1. bare Mo(110) surface, surface Mo atom (bonded to 10 Mo, and to Al of the adsorbate; level with the adsorbate-free surface's top heavy atom) beside intact adsorbed AlHMe2, at a coverage of 0.89/nm²: PBEsol ΔSCF on r²SCAN+rVV10 geometries (remark: its lab check passed, but had no case like this; partly dissociated, with a bond stretched by over 18%; at best metastable, as a reacted form is lower) core-level Mo 3d5/2 binding energy (from the Fermi level, calibrated to one measured line) 227.60 eV, core-level Mo 3d5/2 binding-energy shift (relative to the substrate's own line) -0.30 eV